Computed values

We ran PET-OMAD-S (machine-learned potential) on hexagonal molybdenum monophosphide (+1.5% strain applied along the [1$\bar{1}$00] axis) and found that its energy relative to the unstrained structure is 1.982 meV/atom and its uniaxial stress σ (positive in tension) is 2.980 GPa.